Simulation summary

compound & space group & system & functional & remark & ionisation energy [eV] \\
\hline
PbCl2-type BaBr2 & - & (001) facet, slab thickness = 9.9 Å & PBEsol+D3(BJ) & - & 6.5 \\
HfSn2SSe5 & Cm, No. 8 & atomically thin sheet, thickness of 2 layers & HSE06@PBE & doubtful & 6.4 \\
GeSi3 & R3m & (11-20) surface, 11.6 Å film, hydrogen-capped & GGA-PBE & - & 4.6 \\
CuPt-ordered InAlP2 & R3m & (11-20) surface, 8.1 Å film & GGA-PBE & - & 5.5 \\